Computed values

Task: estimate the DFT (r2SCAN) result for an O atom (bonded to 2 In, 1 Ga and 1 Zn; 3.05 Å from the defect) at an O vacancy (charge 0; the missing O was bonded to 2 In and 1 Zn; nearest metals Zn at 1.6 Å, In at 1.9 Å, In at 1.9 Å, Ga at 3.3 Å and Zn at 3.6 Å) in amorphous InGaZnO4 generated with a cooling rate of 3 K/ps (remark: such values missed their lab check; a learned potential made the glass).
Answer: C_Q(¹⁷O) 2.72 MHz and ηQ 0.34